Zr2Ni2Sn (Cmmm) by AM05 => density of states within about 0.2 eV of the Fermi level 0.637 states/eV per atom
SnSiGe₂ (P3m1, no. 156) by r2SCAN+SOC => density of states within about 0.2 eV of the Fermi level 0.046 states/eV per atom
Al₅Ni₂IrRu₂ (P4mm, no. 99), [100] axis strained uniaxially by -3% by SCAN => density of states within about 0.2 eV of the Fermi level 0.398 states/eV per atom
Al₄TaTi₃ (C2/m, no. 12) by HSE06 => density of states within about 0.2 eV of the Fermi level 0.503 states/eV per atom
CdRhIrTi (F4̄3m, no. 216) by r2SCAN => density of states within about 0.2 eV of the Fermi level 0.216 states/eV per atom, mean Fermi velocity 4.028 10⁵ m/s
Ga₂CuAg (I4̄m2, no. 119) by LDA => density of states within about 0.2 eV of the Fermi level 0.336 states/eV per atom, mean Fermi velocity 10.30 10⁵ m/s
Cu₆Te₃Se (R3, no. 146) by PBEsol => density of states within about 0.2 eV of the Fermi level 0.719 states/eV per atom
PtRhWV (Pmmm, no. 47), sheared by +3% between the [100] and [001] axes by HSE06 => density of states within about 0.2 eV of the Fermi level 0.385 states/eV per atom, mean Fermi velocity 7.346 10⁵ m/s, energy relative to the unstrained cell 7.367 meV/atom, shear stress 5.554 GPa
Ta5V (P4/mmm), +3% uniaxial strain along [110], other dimensions held by r2SCAN+D3(BJ)-ATM => density of states within about 0.2 eV of the Fermi level 1.426 states/eV per atom, energy relative to the unstrained cell 12.34 meV/atom, uniaxial stress, positive in tension 7.503 GPa
In₃MgBa₂ (Cm, no. 8), under 1.5 GPa pressure by rev-vdW-DF2 => density of states within about 0.2 eV of the Fermi level 0.531 states/eV per atom
AlCuNiZr (F4̄3m, no. 216) by r2SCAN => density of states within about 0.2 eV of the Fermi level 0.419 states/eV per atom, mean Fermi velocity 3.889 10⁵ m/s, Drude plasma energy (mean over directions) 3.459 eV, resistivity times mean free path, ρλ (mean over directions) 17.51 10⁻¹⁶ Ω m²
Fe2CoGe (P4/mmm), -0.5% biaxial strain in the (100) plane by optB88-vdW => density of states within about 0.2 eV of the Fermi level 0.969 states/eV per atom, mean Fermi velocity 1.814 10⁵ m/s, spin polarisation near the Fermi level -71.79 %, largest spin moment on one atom 2.304 μB
MoW₅ (P3̄m1, no. 164), same cell size and shape as Ta₅Mo by r2SCAN+SOC => density of states within about 0.2 eV of the Fermi level 0.452 states/eV per atom
ZnGaHf (Imma, no. 74) by LDA => density of states within about 0.2 eV of the Fermi level 0.536 states/eV per atom
CuV₂C (R3m, no. 160), same cell size and shape as V₂RhC by SOGGA => density of states within about 0.2 eV of the Fermi level 0.918 states/eV per atom, mean Fermi velocity 2.325 10⁵ m/s
Al₃InN₂As₂ (P3m1, no. 156), (112̄0)-plane biaxial strain: +1% by HSE06 => density of states within about 0.2 eV of the Fermi level 0.051 states/eV per atom